Calculated properties

| Compound | Space group | Case | Theory | Remark | Result |
|---|---|---|---|---|---|
| In3GaNAs3 | Pmm2 | - | DFT-PBEsol | - | cell volume per atom 23 Å3/atom |
| TaZr2CGe2 | P3m1 | - | PET-OMAD-S (machine-learned potential) | - | lowest zone-center optical phonon frequency (negative if imaginary) -107.0 cm^-1 |
| PHF2 | P212121 | +1% biaxial strain in the (001) plane | r2SCAN+D3(BJ) | - | strain energy per atom -0.302 meV/atom; mean biaxial stress (tension positive) 0.306 GPa |
| gray selenium (Se) | - | +1% axial strain in the [0001] direction | PBEsol+D3(BJ) | doubtful: the gap is so narrow that the bands may be inverted | effective mass of electrons 0.06 m0 |
| Al₃Ti₂C₄ | P6₃/mmc | - | DFT-PBEsol | - | bulk elastic modulus 203 GPa |
| FeIrNi2 | Pmm2 | at 6 GPa | DFT-PBE | doubtful | density of electronic states g(E) within roughly 0.2 eV on either side of the Fermi level 1.102 states/eV per atom |
| cubic Sn₃Y | - | - | DFT-PBE | - | density of electronic states g(E) within roughly 0.2 eV on either side of the Fermi level 0.564 states/eV per atom; GH 16.19 GPa; Hill-averaged Young's modulus 44.37 GPa; C11 67.41 GPa; C12 51.94 GPa; C44 26.41 GPa |
| WTiSi₄ | Amm2 | +1% axial strain in the [100] direction | DFT-PBEsol | - | calculated VBM–CBM gap 0.0 eV |
| Ga₄TeSe₂S | P3m1 | - | GW (G₀W₀@PBEsol) | - | calculated minimum vertical band gap 1.308 eV |
| ordered In₀.₅Ga₀.₅Sb | Cc | - | DFT-PBEsol | - | cell volume per atom 32 Å3/atom |
| ordered As₂Se₁.₅S₁.₅ | - | sheet, uniaxial Δa/a0 = +1%, with a the shortest lattice vector | DFT-PBE | - | strain energy per atom -0.088 meV/atom; uniaxial membrane stress (negative in compression) 0.045 N/m |
| ordered Sn₀.₅Si₀.₅Se₂ | C2 | - | RPBE | - | effective mass of electrons 0.43 m0 |